We ran r²SCAN+SOC on rhombohedral Sn₃Si₄Ge₇ (space group R3m) and found that its mean density of states in a window of roughly ±0.4 eV centred on EF is 0.050 states/eV per atom.
When cubic LiLaScCd (space group F4̄3m) is calculated with PET-OMat-S (machine-learned potential), the lowest Γ-point phonon frequency excluding acoustic modes (imaginary reported as negative) is 97.18 cm-1.
We ran DFT-r2SCAN on Ca2SiSe5 (space group Cm) and found that its ΔHf is -1.21 eV/atom.
When CuGeNO (space group Pmmn) is calculated with MACE-MPA-0 (machine-learned potential) (remark: doubtful: it relaxed to a cell whose proportions differ from the given one's by over 8%; without LO-TO splitting), the highest phonon wavenumber at q = 0 (without LO–TO splitting) is 854 cm-1.
When orthorhombic dicopper tin trisulfide (Cu₂SnS₃) (space group Imm2) is calculated with DFT-r2SCAN, the longest S bond length in the first coordination shell is 2.513 Å.
When tetragonal ScHfTi₂P₂ (space group I4mm) is calculated with DFT-PBEsol, the ρ0λ within the basal plane is 10.13 10⁻¹⁶ Ω m², the bulk resistivity × MFP, c direction is 24.16 10⁻¹⁶ Ω m², the VRH Poisson's ratio is 0.247, the polycrystalline longitudinal sound velocity is 6.282 km/s, the speed of sound (shear waves, polycrystal) is 3.639 km/s and the θD from elastic constants is 479.3 K.
We ran SevenNet-0 (machine-learned potential) on LaMgAsO (space group P4/nmm) and found that its lowest Γ-point phonon frequency excluding acoustic modes (imaginary reported as negative) is 62.73 cm-1.
We ran mBEEF on W2GaSi3 (space group P4mm) and found that its cell volume per atom is 13.6 A^3/atom.
We ran DFT-PBEsol on Sr2Al3Zn (space group R-3m) and found that its bulk modulus B is 50 GPa.
When monoclinic Na₂Li₃InO₄ (space group C2) is calculated with DFT-r2SCAN, the average ε∞ is 3.287 and the direction-averaged n(0) is 1.813.
When orthorhombic V₂MoO₈ (space group Cmm2) ((001) plane strained biaxially by -2%) is calculated with DFT-PBEsol, the strain energy is 9.625 meV/atom.
When half-Heusler TiIrSb is calculated with WC, the orientationally averaged effective hole mass (harmonic average) is 0.569 m_e, the Hill shear modulus is 65.58 GPa, the Hill-averaged Young's modulus is 174.4 GPa, the elastic stiffness coefficient c11 is 248.8 GPa and the elastic stiffness coefficient c12 is 132.2 GPa.
We ran rev-vdW-DF2 on HfTi3C2N2 (space group P4/mmm) (remark: doubtful: it includes the strain energy of another functional's geometry) and found that its ΔHf is -1.51 eV/atom.
We ran r²SCAN+rVV10 on trigonal Cs₂PbMnBr₆ (space group P3̄m1) and found that its largest atomic spin magnetic moment is 4.610 μB.
We ran DFT-PBEsol on tetragonal MgLaMn₂Al (space group I4̄m2) and found that its net magnetization is 0.42 μB/atom.
We ran rSCAN on cubic NiAl₂ (space group Fm3̄m) and found that its cell volume per atom is 14.8 A^3/atom.
When tetragonal ordered In₀.₄Al₀.₆Sb (space group I4̄m2) (under 1 GPa pressure) is calculated with DFT-PBEsol (remark: without LO-TO splitting), the highest phonon wavenumber at q = 0 (without LO–TO splitting) is 326 cm-1.
When Cd2MnI5Cl (space group Cm) (+1.5% uniaxial strain along [100]) is calculated with DFT-HSE06, the largest atomic spin magnetic moment is 4.592 μB.
We ran DFT-r2SCAN on cubic Co₃InN (space group Pm3̄m) and found that its lowest Γ-point phonon frequency excluding acoustic modes (imaginary reported as negative) is 165.2 cm-1.
We ran rVV10 on MnSeF (space group P3m1) (+1.5% shear strain between [11-20] and [1-100]) and found that its calculated electronic band gap is 0.00 eV.
We ran PET-OMat-S (machine-learned potential) on tetragonal ZrPt₅As (space group P4/mmm) and found that its bulk modulus B is 180 GPa.
When AlGa3N2As2 (space group P3m1) is calculated with DFT-r2SCAN, the lowest Γ-point phonon frequency excluding acoustic modes (imaginary reported as negative) is 55.27 cm-1.
We ran DFT-PBEsol on triclinic K₂TaNb₅O₁₆ (space group P1) (remark: doubtful: the cell isn't fully relaxed) and found that its bulk modulus B is 91 GPa.
We ran EAM (force field) on TaWMo4 (space group Cmmm) (-1% biaxial strain in the (010) plane) and found that its lowest Γ-point phonon frequency excluding acoustic modes (imaginary reported as negative) is 134.8 cm-1.